Simulation summary

formula  space group  case  theory  result
Hf1 O8 Ti1 Zr2  #65  -3% equibiaxial strain in (001), other strain components zero  DFT (PBE)  lowest optical phonon frequency at Γ (imaginary shown as negative) 23.03 cm⁻¹; average electronic part of the relative permittivity 5.590; zero-frequency electronic refractive index (directional average) 2.364
La1 O6 Ru2 Sb1  #155  -  CHGNet 0.3.0 (machine-learned potential)  lowest optical phonon frequency at Γ (imaginary shown as negative) -111.4 cm⁻¹
La1 O3 Y1  #156  -  DFT-LDA  lowest optical phonon frequency at Γ (imaginary shown as negative) 124.8 cm⁻¹
As2SeTe2  R3m  -  PET-OMAD-S+D3(BJ) (machine-learned potential)  lowest optical phonon frequency at Γ (imaginary shown as negative) 67.48 cm⁻¹
B6 Ba1  #221  -3.6% equibiaxial strain in (110), other strain components zero  PBE+D3(BJ)  lowest optical phonon frequency at Γ (imaginary shown as negative) 201.2 cm⁻¹
Cd1 Te2 Zn1  #156  +1.5% equibiaxial strain in (0001), other strain components zero  bond-order (force field)  lowest optical phonon frequency at Γ (imaginary shown as negative) 62.04 cm⁻¹
BaSiSO6  F-43m  -  MACE-MPA-0 (machine-learned potential)  lowest optical phonon frequency at Γ (imaginary shown as negative) -395.7 cm⁻¹
As1 In2 P1  #122  -  DFT (PBE)  lowest optical phonon frequency at Γ (imaginary shown as negative) 56.10 cm⁻¹
Co1 Ni2 Pd1  #25  -  PET-OMat-S (machine-learned potential)  lowest optical phonon frequency at Γ (imaginary shown as negative) 107.4 cm⁻¹
Co2 Th1  #227  -  DFT (PBEsol)  lowest optical phonon frequency at Γ (imaginary shown as negative) 97.85 cm⁻¹
C  Fd-3m  +1% biaxial strain in the (111) plane  non-SCC DFTB (tight binding)  lowest optical phonon frequency at Γ (imaginary shown as negative) 1310 cm⁻¹
Al2 Co1 Mo1  #123  -  MACE-MPA-0 (machine-learned potential)  lowest optical phonon frequency at Γ (imaginary shown as negative) 113.2 cm⁻¹